Calculations on a (110)-oriented film of AlN (roughly 9 angstroms thick) with r2SCAN yield an EA of 3.29 eV.

Calculations on NbTaLiNaO₆ [R3] with revPBE (remark: doubtful: it includes the strain energy of another functional's geometry) yield an E_mix (ref. NaLiNb₂O₆ and NaLiTa₂O₆, both R3) of 2.417 meV atom⁻¹.

Calculations on a (110)-oriented SnZrS₄ surface [Imma] (7.7-Å-thick slab) with HSE06@PBE yield a VBM depth below vacuum of 6.76 eV.

Calculations on a (110)-oriented film of AlCo (≈8 Å thick, Al → Pt substitution at the outermost Al sites) with PBEsol yield a DOS within ~0.2 eV of E_F of 1.297 states/eV per atom, a spin polarization P close to the Fermi level of -64.39 % and a largest single-site spin moment (m_max) of 1.747 Bohr magnetons.

Calculations on Bi substituting for Te in zinc-blende CdTe [F-43m] (1 in 16) with PBEsol yield a lattice parameter a of 6.496 Å, a ⟨d⟩ from the doped site to its 4 NNs of 2.812 Å and a volume change per atom of 0.346 %.

With r2SCAN, we obtain for Na6ZnGe2 [C2/m] a lattice parameter a of 9.664 Å, a unit-cell edge length b of 5.187 Å, a lattice parameter c of 8.985 Å, a ρ_calc of 2.611 g/cm^3, a ⟨d_NN⟩ of 2.814 Å and a lattice angle β of the conventional cell of 100.1 degrees.

With MACE-MPA-0 (machine-learned potential), we obtain for Bh-ordered PtCo a c44 of 77.92 GPa, a Voigt-Reuss-Hill Poisson ratio ν_VRH of 0.321, a longitudinal acoustic velocity (polycrystalline average) of 4.813 km/s, a speed of sound (shear waves, polycrystal) of 2.470 km/s and an elastic-constant Debye temperature T_D of 344.1 K.

With PBE, we obtain for the (110) surface of Li2AgAl [F-43m] (8.8 Å film) (remark: doubtful) a DOS within ~0.2 eV of E_F of 0.311 states/eV per atom.

Calculations on AlScO₃ [R32] with SevenNet-l3i5 (machine-learned potential) yield a c44 of 90.80 GPa, a Voigt-Reuss-Hill Poisson ratio ν_VRH of 0.290, a longitudinal acoustic velocity (polycrystalline average) of 9.167 km/s, a speed of sound (shear waves, polycrystal) of 4.989 km/s and an elastic-constant Debye temperature T_D of 760.6 K. In experiments on AlScO3 (Pnma), the transverse speed of sound is 4.86 km/s (polycrystal, bulk density 4.15 g/cm3). In experiments on AlScO3 (perovskite, Pnma), the longitudinal speed of sound is 10.08 km/s (isotropic aggregate).

With MACE-MPA-0 (machine-learned potential), we obtain for a substitutional Cl impurity at the O site (ClO) (6-fold site) in Ti₂SrBaO₆ [R3m] (substitution level 1/18) a ΔE_sub of 2.65 eV.

With PBE, we obtain for a (110)-oriented Heusler Ni₂MnSb surface (4.2-Å-thick slab) (remark: doubtful: it includes the strain energy of another functional's geometry) a specific surface energy of 0.90 J/m^2.

With LAK, we obtain for a substitutional Ga dopant (GaGe) in Ge [P3̄m1] (substitution level 1/36) (remark: doubtful: it includes the strain energy of another functional's geometry) a ΔE_sub of 0.17 eV.